An In atom (neighbours O at 2.07, 2.08, 2.16 and 2.17 Å; nearest metal Zn at 3.09 Å; 1.92 Å from the defect) at an O vacancy (charge +1; the missing O was bonded to 2 In and 1 Ga; nearest metals Ga at 1.9 Å, In at 1.9 Å, In at 2.5 Å, Zn at 3.2 Å and In at 3.5 Å) in low-density non-crystalline InGaZnO<sub>4</sub> (mass density 5.53 g/cm³) was studied in LAK on r²SCAN geometries (remark: a learned potential made the glass; this form is never the stable one in HSE06), where its s-projected atomic spin population (PAW sphere) equals 0.030 electrons, its spin-up minus spin-down p occupancy of the atom's PAW sphere equals 0.048 electrons and its d-projected spin population within the atomic PAW sphere equals 0.013 electrons.